Calculated properties

compound & symmetry & method & result & expt. \\
\hline
Tl₃BO₃ (thallium(I) orthoborate) & P6₃/m, No. 176 & HSE06 & calculated E_g (direct) 2.10 eV; crystal density 7.69 g cm⁻³; decomposition energy (negative if stable) -45 meV atom⁻¹ & - \\
CsAs₃O₄Cl₂ & C2, No. 5 & r2SCANh & calculated E_g (direct) 4.59 eV; crystal density 3.66 g cm⁻³; decomposition energy (negative if stable) 24 meV atom⁻¹ & - \\
Li₃CrH₂O₂ & I4/mmm, No. 139 & PBE0 & calculated E_g (direct) 5.03 eV; crystal density 2.86 g cm⁻³ & - \\
KLiSO₄ (potassium lithium sulphate) & P6₃, No. 173 & HSE06 & calculated E_g (direct) 7.27 eV; crystal density 2.35 g cm⁻³; decomposition energy (negative if stable) -12 meV atom⁻¹ & density 2.393 g/cm³ (293 K) \\
NaAgS & Fddd, No. 70 & HSE06 & calculated E_g (direct) 3.04 eV & - \\
Mn2ScTaO6 & R3 & HSE06 & calculated E_g (direct) 4.22 eV & - \\
AcCuCl₄ & P6̄, No. 174 & HSE06 & calculated E_g (direct) 3.41 eV & - \\
NbSCl & R3m, No. 160 & HSE06 & calculated E_g (direct) 1.16 eV & - \\